Crystal, Space group, System, Method, Remark, Result
indium gallium zinc oxide (InGaZnO₄), P2/m, "Ag_Ga, Ga and Zn ordered in rows, charge 0, atom: O with 1 Ag at 1.99 Å and 3 In at 2.23 to 2.26 Å, 2.0 Å from the defect", HSE06 ΔSCF on r2SCAN geometries, such values missed their lab check, core-level O 1s binding-energy shift (relative to the same site in the perfect crystal) 0.30 eV; core-level O 1s binding-energy shift (relative to the mean over O's sites in the perfect crystal) 0.20 eV
a-HfO₂/a-InGaZnO₄ stack, -, O atom (bonded to 3 Hf at 2.06 to 2.24 Å; 1.9 Å into the amorphous HfO2 from the interface) in a stack, PBEsol ΔSCF on HSE06 geometries, atoms' shifts narrowly missed their lab check; one small model of the interface; the band offset between the layers probably has the wrong sign, core-level O 1s binding-energy shift (relative to the mean line inside the amorphous InGaZnO4) -0.37 eV; initial-state part of the O 1s shift (relative to the mean line inside the amorphous InGaZnO4) -0.50 eV; final-state (screening) part of the O 1s shift (relative to the mean line inside the amorphous InGaZnO4) 0.13 eV
o-HfO₂(100) on a-Al₂O₃, -, O atom (bonded to 3 Hf at 2.04 to 2.15 Å; 5.8 Å into the orthorhombic HfO2 from the interface) in a stack, PBEsol ΔSCF on HSE06 geometries, atoms' shifts narrowly missed their lab check; one small model of the interface, core-level O 1s binding-energy shift (relative to the mean line inside the orthorhombic HfO2) -0.15 eV; initial-state part of the O 1s shift (relative to the mean line inside the orthorhombic HfO2) -0.12 eV; final-state (screening) part of the O 1s shift (relative to the mean line inside the orthorhombic HfO2) -0.03 eV
amorphous In-Ga-Zn-O (In:Ga:Zn = 3:1:2), -, "O atom (neighbours Ga at 1.82 Å (which has 4 O), Ga at 1.84 Å (4 O), In at 2.27 Å (6 O)), defect-free quenched configuration #4", HSE06 ΔSCF on r2SCAN geometries, not checked against measurements; a learned potential made the glass, core-level O 1s binding-energy shift (relative to its element's mean in the defect-free film) 0.56 eV
pristine Ru(0001), -, "O atom (in MoO2; bonded to Mo, and to Ru of the surface) of the adsorbed product of the step MoO2Cl* → MoO2* + Cl* (earlier: MoO2Cl2 dissociates at its bond to Cl), surface coverage 0.99 nm⁻²", PBEsol ΔSCF on r2SCAN+rVV10 geometries, not checked against measurements; the product may have lower forms, "core-level O 1s binding-energy shift (relative to O bonded to Mo in gaseous MoO2Cl2, after adding the adsorbate-free surface's work function) -3.60 eV"
amorphous In-Ga-Zn oxide (In:Ga:Zn = 2:2:1), -, "O atom (of a hydroxyl; neighbours Ga at 1.99 Å (which has 4 O), In at 2.24 Å (6 O), In at 2.25 Å (6 O); H at 0.988 Å; 0.99 Å from the defect) at interstitial H (charge +1; as a hydroxyl; nearest metals In at 2.6 Å, Ga at 2.6 Å, In at 2.7 Å, Ga at 2.7 Å and Ga at 3.0 Å)", HSE06 ΔSCF on r2SCAN geometries, "a learned potential made the glass; without the cell's charged background, about 0.2 eV higher per unit of positive charge", core-level O 1s binding-energy shift (relative to its element's mean in the defect-free film) 2.29 eV
TiN(001)/a-Al₂O₃/TiN(001) MIM structure with 5.2 added oxygen atoms per nm², -, O atom (bonded to 4 Al at 1.82 to 2.14 Å; 4.6 Å from the defect's centre; 4.0 Å into the amorphous Al2O3 from the electrode's outer plane) at an O vacancy (1.9 Å into the amorphous Al2O3 from the electrode's outer plane) in a stack, r2SCAN ΔSCF, "atoms' shifts narrowly missed their lab check; one small model of the interface; the stack has a lower, rebuilt form", core-level O 1s binding-energy shift (relative to the same atom without the defect) 1.15 eV
pristine W(110), -, "O atom (in C5MoO5; bonded to C, and to 2 W of the surface) of the adsorbed product of the step Mo(CO)6 → Mo(CO)5* + CO*, surface coverage 0.88 nm⁻²", RPBE ΔSCF on r2SCAN+rVV10 geometries, not checked against measurements; the product may have lower forms, "core-level O 1s binding-energy shift (relative to O bonded to C in gaseous hexacarbonylmolybdenum, after adding the adsorbate-free surface's work function) -3.43 eV"